First-principles data

* ordered In0.25Ga0.75N (001) [Cm, monoclinic], Ga termination above N and N and, on the other side, In termination above N: r2SCAN mean surface excess energy per unit area 2.28 J m⁻², mean tensile surface stress averaged over in-plane directions 1.1 N/m